Within vdW-DF-cx, a neutral missing Au atom in intermetallic Sr2IrAuIn4 in Amm2, orthorhombic (vs. pure elements, 32 atoms/cell) (remark: doubtful: it includes the strain energy of another functional's geometry) is found to have a ΔEf of 1.5 eV.
Within GGA-PBEsol, a neutral Pt antisite on the La site in intermetallic La2Pt4AuSn3 in P-4m2, tetragonal (vs. pure elements, 30 atoms/cell) is found to have a ΔEf of 3.8 eV.
Within HSE, a neutral missing Sb atom (next to 1 Ga and 3 In) in In3GaPSb3 in R3m, rhombohedral (vs. pure elements, 32 atoms/cell) (remark: doubtful: it includes the strain energy of another functional's geometry) is found to have a ΔEf of 2.4 eV.
Neutral interstitial vanadium in tantalum niobium vanadium carbide Ta6NbVC4 in P3m1, trigonal (vs. pure elements, 48 atoms/cell) was studied in HSE (remark: doubtful: it includes the strain energy of another functional's geometry), where its ΔEf equals 3.2 eV.
Neutral interstitial F in Ge3PO4F3 in P1, triclinic (vs. pure elements, 33 atoms/cell) was studied in PBEsol+D3(BJ) (remark: doubtful: it includes the strain energy of another functional's geometry), where its ΔEf equals -1.9 eV.
Within HSE, a neutral missing Nb atom in intermetallic NbRh7 in Fm-3m, cubic (niobium-rich, 32 atoms/cell) (remark: doubtful: it includes the strain energy of another functional's geometry) is found to have a ΔEf of 3.2 eV.
Within GGA-PBEsol, a neutral Si-on-Ge antisite (site 3 of 4) in Ge5Si3 in Amm2 (48-atom cell, Ge-rich) is found to have a ΔEf of 0.0 eV.
Within PET-OMat-S (machine-learned potential), a neutral Si antisite on the Ru site in zirconium molybdenum ruthenium silicide Zr3MoRu2Si3 in Cm, monoclinic (vs. pure elements, 27 atoms/cell) is found to have a ΔEf of 1.1 eV.
A neutral Hg antisite on the Zn site (site 1 of 3) in cadmium mercury zinc telluride CdHg3Zn3Te7 in R3m, rhombohedral (vs. pure elements, 42 atoms/cell) was studied in GGA-PBEsol (remark: doubtful: it includes the strain energy of another functional's geometry), where its ΔEf equals 0.4 eV.
A neutral Bi vacancy in SrBi2O6 in P63/mcm (36-atom cell, from the pure elements) was studied in MS0 (remark: doubtful: it includes the strain energy of another functional's geometry), where its ΔEf equals 8.8 eV.
A neutral missing Sc atom (next to 8 Au) in intermetallic Sc4PtAu3 in Pmmm, orthorhombic (vs. pure elements, 32 atoms/cell) was studied in GGA-PBEsol, where its ΔEf equals 1.9 eV.
A neutral missing Cu atom in intermetallic CaScCu2Ga2 in P-3m1, trigonal (vs. pure elements, 36 atoms/cell) was studied in r²SCAN, where its ΔEf equals 1.4 eV.